Computed values

[optB88-vdW//rev-vdW-DF2] reaction HfCp(NH)Cl* → HfCpCl* + NH* on Hf/N-terminated HfN(100) (remark: the same calculation in rev-vdW-DF2 missed its lab check): activation barrier from the adsorbed reactant = 2.08 eV
[optB88-vdW//rev-vdW-DF2] the reaction Nb(CH3)3Cl2* → Nb(CH3)3Cl* + Cl* on Si-terminated NbSi2(10-12) precovered with 13.7 Si per nm², 1.53 nm² cell (remark: the same calculation in rev-vdW-DF2 missed its lab check on clean surfaces' barriers; an adsorbed state may be short-lived; a ligand has nearly left the adsorbed molecule; the layer has a lower arrangement that the search missed; the barrier may be too high, as the path starts above the reactants' lowest state): activation barrier from the adsorbed reactant = 0.80 eV
[rev-vdW-DF2] the reaction Rh(acac)(CO)2* → Rh(CO)2* + acac* on Rh(211) precovered with 7.3 CO per nm², 1.78 nm² cell, acac: acetylacetonate (remark: this method missed its lab check on clean surfaces' barriers): activation barrier from the adsorbed reactant = 0.69 eV, energy of the transition state relative to the gas-phase reactant = -1.67 eV
[rev-vdW-DF2] bond-breaking step N2O* → N2* + oxygen adatom on ruthenium (0001) with a preadsorbed CH2CHCHCH2 density of 2.0 nm⁻², surface cell area 1.02 nm² (remark: this method missed its lab check on clean surfaces' barriers): activation barrier from the adsorbed reactant = 0.16 eV, reverse activation barrier from the separately adsorbed products = 2.84 eV, energy of the transition state relative to the gas-phase reactant = -1.31 eV
[rev-vdW-DF2] reaction Co(Me-amd)2* → Co(Me-amd)* + Me-amd* on Co/Si-terminated CoSi(100) precovered with 2.6 N(CH3)2 per nm², 1.56 nm² cell, Me-amd: N,N'-dimethylacetamidinate (remark: this method missed its lab check on clean surfaces' barriers; a lower path may have been missed; DFT didn't follow the whole path): activation barrier from the adsorbed reactant = 0.19 eV, energy of the transition state relative to the gas-phase reactant = -2.53 eV
[RPBE//rev-vdW-DF2] bond-breaking step HCOOH* → COOH* + hydrogen adatom on molybdenum (110) with a preadsorbed (CH3)3CN density of 2.9 nm⁻², surface cell area 1.75 nm² (remark: the reactant is unbound in this method, so this means little): activation barrier from the adsorbed reactant = 0.00 eV
[optB88-vdW//rev-vdW-DF2] adsorbed CH2CCH → adsorbed CH2CC + adsorbed H on θ-CuAl2(101) with Al/Cu termination (remark: the same calculation in rev-vdW-DF2 missed its lab check): activation barrier from the adsorbed reactant = 1.61 eV
[optB88-vdW//rev-vdW-DF2] elementary step IrF6* → IrF5* + F* on Zn-covered Ir(111) with 15.5 preadsorbed Zn atoms per nm², surface cell area 1.03 nm² (remark: the same calculation in rev-vdW-DF2 missed its lab check on clean surfaces' barriers): activation barrier from the adsorbed reactant = 0.19 eV, energy of the transition state relative to the gas-phase reactant = -3.68 eV
[optB88-vdW//rev-vdW-DF2] reaction Ru(tmm)(CO)2* → Ru(tmm)(CO)* + CO* on Al/Ru-terminated RuAl(110), tmm: trimethylenemethane (remark: the same calculation in rev-vdW-DF2 missed its lab check): activation barrier from the adsorbed reactant = 0.22 eV
[RPBE//rev-vdW-DF2] the reaction CCHCHCC* → CHCHC* + C2* on Si/Ti-terminated Ti5Si3(0001) (remark: the program warned about an electronic state): activation barrier from the adsorbed reactant = 1.03 eV
[r2SCAN+rVV10//rev-vdW-DF2] the reaction SiHN(C(CH3)(NCH3))(CH3)* → SiN(C(CH3)(NCH3))(CH3)* + H* on Ni/Si-terminated NiSi(010) (axes b < a < c) (remark: the same calculation in rev-vdW-DF2 missed its lab check): activation barrier from the adsorbed reactant = 0.66 eV
[r2SCAN+rVV10//rev-vdW-DF2] reaction Mo(N(CH3)2)4* → Mo(CH3NCH2)(N(CH3)2)3* + H* on Mo/Si-terminated tetragonal MoSi2(110) (remark: the same calculation in rev-vdW-DF2 missed its lab check): activation barrier from the adsorbed reactant = 0.70 eV, energy of the transition state relative to the gas-phase reactant = -3.66 eV
[rev-vdW-DF2] reaction Ti(CH3CH(CH3)O)2* → Ti(CH3CH(CH3)O)* + CH3CH(CH3)O* on Si/Ti-terminated C54-TiSi2(131) (axes a < b < c) (remark: this method missed its lab check): activation barrier from the adsorbed reactant = 1.59 eV
[RPBE//rev-vdW-DF2] CHCHCHCHCCH* → CHCCHCHCHC* + H* on N/Ti-terminated TiN(100): activation barrier from the adsorbed reactant = 1.36 eV
[r2SCAN+rVV10//rev-vdW-DF2] the reaction SiBrCl2* → SiBrCl* + Cl* on Si-terminated Mo5Si3(110) (remark: the same calculation in rev-vdW-DF2 missed its lab check): activation barrier from the adsorbed reactant = 0.33 eV
[r2SCAN+rVV10//rev-vdW-DF2] reaction Al(Me-amd)(CH3)2* → Al(Me-amd)(CH3)* + CH3* on Al-terminated NiAl(100), Me-amd: N,N'-dimethylacetamidinate (remark: the same calculation in rev-vdW-DF2 missed its lab check; close to its periodic image, so may depend on the cell's size): activation barrier from the adsorbed reactant = 0.56 eV, energy of the transition state relative to the gas-phase reactant = -2.78 eV